r2SCAN predicts that a-Hf0.50Si0.50/Si (contact sample 1, dopant: B_Si, plane 2, site 2, NN: 4 Si) has a volume added by the dopant of -10.4 Å³, an energy left once the dopant is taken out of 0.00036 eV and a volume change left once the dopant is taken out, in size of 0.077 Å³. r2SCAN gives wide sample 3 of the a-Ti0.50(Si,Ge)0.50/Si0.5Ge0.5 contact stack with B in place of Ge in the film (site 3, coordination shell of 4 Ti and 3 Si) a volume added by the dopant of -16.9 Å³, an energy left once the dopant is taken out of 0.00029 eV and a volume change left once the dopant is taken out, in size of 0.20 Å³. r2SCAN predicts that a-Ti0.33Si0.67/Si (contact sample 2, dopant: Al_Si, plane 3, site 4, NN: 4 Si) has a volume added by the dopant of -1.05 Å³, an energy left once the dopant is taken out of 0.00014 eV and a volume change left once the dopant is taken out, in size of 0.43 Å³. r2SCAN predicts that a-Mo0.33Si0.67/Si (contact sample 3, dopant: Sn_Si, plane 3, site 1, NN: 4 Si) has a volume added by the dopant of 5.97 Å³, an energy left once the dopant is taken out of 0.00052 eV and a volume change left once the dopant is taken out, in size of 0.14 Å³. r2SCAN gives sample 2 of the Si/amorphous Ni0.50Si0.50 junction with Si replaced by P at site 1 of the film (neighbour shell of 3 Ni and 4 Si) a volume added by the dopant of 5.95 Å³, an energy left once the dopant is taken out of 0.0027 eV and a volume change left once the dopant is taken out, in size of 0.062 Å³. r2SCAN predicts that Ga for Ge in plane 3 (site 4, with 1 Ti, 1 Ge and 3 Si as neighbours) at a contact of amorphous Ti0.33(Si,Ge)0.67 on Si0.5Ge0.5, sample 4 has a volume added by the dopant of -0.0490 Å³, an energy left once the dopant is taken out of 0.00049 eV and a volume change left once the dopant is taken out, in size of 0.13 Å³. r2SCAN gives the C dopant occupying void site 2, surrounded by 3 Ti, 1 Ge and 4 Si atoms, in the film of amorphous-Ti0.50(Si,Ge)0.50-on-Si0.5Ge0.5 contact sample 16 a volume added by the dopant of 14.0 Å³, an energy left once the dopant is taken out of 0.093 eV and a volume change left once the dopant is taken out, in size of 7.7 Å³. r2SCAN gives the Sb dopant occupying Si site 2 in plane 1 of an amorphous Ti0.50Si0.50 contact to Si (2 Ti and 2 Si nearest neighbors, sample 10) a volume added by the dopant of 4.29 Å³, an energy left once the dopant is taken out of 0.0011 eV and a volume change left once the dopant is taken out, in size of 0.074 Å³. r2SCAN predicts that the Se dopant occupying void site 1, surrounded by 1 Ti, 4 Ge and 4 Si atoms, in the film of amorphous-Ti0.50(Si,Ge)0.50-on-Si0.5Ge0.5 contact sample 3 has a volume added by the dopant of 28.6 Å³, an energy left once the dopant is taken out of -0.00048 eV and a volume change left once the dopant is taken out, in size of 1.6 Å³. r2SCAN gives substitutional Sb on Si site 1 (2 Ge and 2 Si neighbors) in layer 3 of the a-Ti0.50(Si,Ge)0.50/Si0.5Ge0.5 interface (sample 1) a volume added by the dopant of 8.39 Å³, an energy left once the dopant is taken out of 0.0013 eV and a volume change left once the dopant is taken out, in size of 0.14 Å³. r2SCAN gives P for Si in plane 3 (site 2, with 4 Si as neighbours) at a contact of amorphous Zr0.50Si0.50 on Si, sample 2 a volume added by the dopant of -5.82 Å³, an energy left once the dopant is taken out of 0.11 eV and a volume change left once the dopant is taken out, in size of 7.6 Å³. r2SCAN gives wide sample 3 of the a-Ti0.50(Si,Ge)0.50/Si0.5Ge0.5 contact stack with P in place of Ge in the film (site 20, coordination shell of 7 Ti and 1 Si) a volume added by the dopant of -0.150 Å³, an energy left once the dopant is taken out of 0.0015 eV and a volume change left once the dopant is taken out, in size of 0.16 Å³. r2SCAN gives B for Si in plane 2 (site 5, with 4 Si as neighbours) at a contact of amorphous Ti0.50Si0.50 on Si, wide sample 6 a volume added by the dopant of -13.4 Å³, an energy left once the dopant is taken out of 0.0012 eV and a volume change left once the dopant is taken out, in size of 0.046 Å³. r2SCAN predicts that a-Ti0.50Si0.50/Si (contact sample 14, dopant: P_Si, plane 4, site 4, NN: 4 Si) has a volume added by the dopant of 0.473 Å³, an energy left once the dopant is taken out of -0.00016 eV and a volume change left once the dopant is taken out, in size of 0.11 Å³. r2SCAN gives the S dopant occupying Si site 1 in plane 1 of an amorphous Hf0.50Si0.50 contact to Si (1 Hf and 4 Si nearest neighbors, sample 4) a volume added by the dopant of 4.77 Å³, an energy left once the dopant is taken out of 0.24 eV and a volume change left once the dopant is taken out, in size of 1.3 Å³. r2SCAN predicts that sample 1 of the Si/amorphous Ti0.62Si0.38 junction with Si replaced by C at site 7 of the film (neighbour shell of 7 Ti and 2 Si) has a volume added by the dopant of -6.21 Å³, an energy left once the dopant is taken out of 0.00051 eV and a volume change left once the dopant is taken out, in size of 0.048 Å³.